Calculated properties

Task: estimate the TPSS result for SnGeSe2 in Pmn21 (remark: doubtful: it includes the strain energy of another functional's geometry).
Answer: energy relative to the ordered P21/c structure 1.949 meV per atom

Q: What does RPA@r2SCAN give for WAlO$_{4}$ in Cmmm?
A: The energy relative to the ordered P21/c structure is -83.58 meV per atom.